DFT results

[SOGGA] trigonal Ti₂Ru₃Ga (P3̄m1, trigonal), neutral ruthenium monovacancy (next to 3 Ga and 5 Ti), 36-atom cell, from the pure elements (remark: doubtful: it includes the strain energy of another functional's geometry): formation energy E_f = 2.49 eV
[r²SCAN+SOC] orthorhombic Cd₃ZnSe₂Te₂ (Pmm2, orthorhombic), neutral zinc-on-cadmium antisite defect (site 3 of 3), 32-atom cell, from the pure elements (remark: doubtful: it includes the strain energy of another functional's geometry): formation energy E_f = 0.03 eV
[SevenNet-0 (machine-learned potential)] Y5InSe4 (I4/m), neutral Y vacancy (next to 1 In and 5 Se), 30-atom cell, from the pure elements: formation energy E_f = 1.27 eV
[DFT (PBEsol)] C14 Be₂W (P6₃/mmc, hexagonal), neutral beryllium monovacancy (site 2 of 2), 36-atom cell, W-rich: formation energy E_f = 2.42 eV
[BEEF-vdW] orthorhombic WTiC₂ (Pmm2, orthorhombic), neutral titanium-on-tungsten antisite defect, 32-atom cell, from the pure elements (remark: doubtful: it includes the strain energy of another functional's geometry): formation energy E_f = -0.37 eV
[vdW-DF-C09] monoclinic HfPt₄S₄Se₆ (C2/m, monoclinic), neutral selenium monovacancy (site 3 of 3), 30-atom cell, from the pure elements (remark: doubtful: it includes the strain energy of another functional's geometry): formation energy E_f = 2.20 eV
[DFT (r2SCAN)] tetragonal TaPdZn₂ (P4/mmm, tetragonal), neutral palladium monovacancy, 32-atom cell, from the pure elements: formation energy E_f = 1.43 eV
[optB88-vdW] Ba2CuSn3 (Fmmm), neutral Ba vacancy (next to 4 Cu and 8 Sn), 24-atom cell, from the pure elements (remark: doubtful: it includes the strain energy of another functional's geometry): formation energy E_f = 3.48 eV